Q: What does r2SCAN on r2SCAN+rVV10 geometries give for the reaction Ge-O + NH3 → Ge-NH2 + H-O of one molecule with one Ge-O bond in amorphous GeO2 (at one 1.77 Å bond picked for a low transition state, with the attacked Ge bonded to 4 O, and the leaving O to 2 Ge at an angle of 114° to the bond) (remark: not checked against measurements; a learned potential made the glass)?
A: The pre-reaction complex (PRC) formation energy from the free gas molecule and the empty glass host is -0.47 eV.

Task: estimate the RPBE result for an ordered alloy with S substituting for 1 of 16 Ge atoms in germanium (space group Fd-3m, #227) (neutral Ge15S cell of symmetry R3m, in tension along [111], other stresses relaxed).
Answer: true tensile stress σ at ε = 1% 0.80 GPa, true tensile stress σ at ε = 2.5% 1.81 GPa, true tensile stress σ at ε = 5% 3.27 GPa, true tensile stress σ at ε = 7.5% 4.77 GPa, true tensile stress σ at ε = 10% 5.98 GPa and true tensile stress σ at ε = 12.5% 6.80 GPa

Task: estimate the r2SCAN with a full core hole result for an O atom (neighbours Ga at 1.86 Å (which has 5 O), Ga at 1.86 Å (4 O), Ga at 1.89 Å (5 O)) in am-Ga2O3 (defect-free, quenched sample 8, 1 eV broadening, energy scale calibrated to ZnO's measured peak) (remark: not checked against measurements; a learned potential made the glass).
Answer: O K-edge absorption intensity at the top of peak 1 of 3 (as a cross section) 1.20 Mb, maximum cross-section σ_max of O K-edge absorption peak 2 of 3 1.00 Mb and O K-edge absorption cross section at the 3rd of 3 peaks 0.85 Mb

Task: estimate the rev-vdW-DF2 result for the reaction SiH3N(CH3)2* → SiH2N(CH3)2* + H* on Si-terminated MnP-type RhSi(011) (axes b < a < c) precovered with 3.8 PF3 per nm² (1.58 nm² cell) (remark: this method missed its lab check on clean surfaces' barriers; the layer rearranges into a higher form than its reference, and a lower one may exist; an adsorbed state may be short-lived; it may split as it lands).
Answer: reaction barrier measured from the adsorbed reactant 0.03 eV